DFT results

## Ba₅Cu (Cm, #8)
r2SCAN meta-GGA results
Cu magnetic moment: 0.10 μB

## ytterbium diiodide (YbI₂) (P3̄m1, #164)
r2SCAN+rVV10 results
V_zz at the Yb nucleus: -0.101 ×10²¹ V/m²
quadrupole asymmetry parameter for ytterbium: 0.00
V_zz at the I nucleus: -0.93 ×10²¹ V/m²
quadrupole asymmetry parameter for iodine: 0.00
absolute value of eQV_zz/h at the iodine nucleus: 15.4 MHz
highest NQR transition frequency for I: 4.63 MHz

## BaPd(PO₄)₂ (C2/m, #12)
r2SCAN meta-GGA results
volume: 13.4 Å^3/atom

## wolframite-type MnReO4 (P2/c)
r2SCAN+U shifted to the HSE06 gap results
n at 589 nm along the indicatrix axis 19° from the crystallographic c axis: 1.80
refractive index at 589 nm in a direction 5° from the b axis: 2.61
n(589 nm) at 21° from the a axis: 2.74

## Ta5NbPt2 (P-4m2)
r2SCAN meta-GGA results
V_zz at the Nb nucleus: 8.51 ×10²¹ V/m²
quadrupole asymmetry parameter for niobium: 0.00
absolute value of eQV_zz/h at the niobium nucleus: 65.8 MHz
highest NQR transition frequency for Nb: 11.0 MHz

## Hf₃Pd₂ZnAl₃ (P6̄2m, #189)
r2SCAN meta-GGA results
Hf 5d partial density of states at the Fermi level per eV per Hf atom: 0.85
Pd 4d partial density of states at the Fermi level per eV per Pd atom: 0.17
Zn 3d partial density of states at the Fermi level per eV per Zn atom: 0.021
Al 3p partial density of states at the Fermi level per eV per Al atom: 0.17

## Ba₆Ca₅ (Immm, #71)
r2SCAN meta-GGA results
normalized volume derivative of the magnetic moment, (V/M)(dM/dV): 0.37
bulk modulus under hydrostatic loading: 10.4 GPa

## BaYPt2Ga2 (P-3m1)
r2SCAN meta-GGA results
mean Ba Bader volume: 28.0 Å3
mean Y Bader volume: 14.3 Å3
mean Pt Bader volume: 29.6 Å3
mean Ga Bader volume: 19.0 Å3

## Y2Ir5GeB2 (P4/mbm)
r2SCAN meta-GGA results
Drude plasma frequency: 3.42 eV
root-mean-square Fermi velocity: 5.30 ×10⁵ m/s
figure of merit ρ_0λ: 24.0 ×10⁻¹⁶ Ω m²
min. plasma freq.: 1.83 eV
ω_p,max: 5.34 eV
best-axis ρλ: 10.4 ×10⁻¹⁶ Ω m²

## AgIBr4 (C2/c)
r2SCAN+rVV10 results
mean Ag Bader volume: 21.0 Å3
mean I Bader volume: 31.4 Å3
mean Br Bader volume: 35.0 Å3

## KPbBiSe₃ (P2₁/m, #11)
r2SCAN+SOC results
SOC-induced valence-band spin splitting: 0.00 meV
valence-band linear Rashba/Dresselhaus spin-splitting coefficient: 0.00 eV Å
conduction band spin-splitting energy: 0.00 meV
SOC-induced spin-splitting parameter α (conduction band): 0.00 eV Å

## vacancy-ordered double perovskite Cs2SnCl6 (Fm-3m)
r2SCAN+rVV10 results
per-atom electron population of the occupied Cs(5p) states: 6.0
centre of gravity of the occupied Cs 5p states with respect to the top of the valence band: -5.60 eV
per-atom electron population of the occupied Sn(5s) states: 1.0
centre of gravity of the occupied Sn 5s states with respect to the top of the valence band: -7.45 eV
per-atom electron population of the occupied Sn(5p) states: 1.8
per-atom electron population of the occupied Cl(3p) states: 5.5

## ordered Ba₁.₅Ca₁.₅MoN₄ (P2₁2₁2₁, #19)
r2SCAN shifted to the HSE06 gap results
n_a(589 nm): 2.49
refractive index along the b axis at 589 nm: 2.47
RI at 589 nm (along c): 2.50

## ErZnTl (P6₃/mmc, #194)
r2SCAN meta-GGA results
CIELAB lightness: 75
colour parameter a*: 6
CIE 1976 b* coordinate: -1
colour coordinate C* (CIELAB): 6

## BiAlGeO₅ (Pbam, #55)
HSE06 hybrid DFT results
calculated band gap: 3.30 eV

## Zn₂NiAsO₆ (C2/c, #15)
HSE06 hybrid DFT results
calculated band gap: 2.63 eV